Computed values

PBE run on fcc silver (0 0 1) surface, 12.4 Å thick film finished: electron work function = 4.2 eV; vs observed: work function = 4.64 eV (fcc, single crystal, (001) face)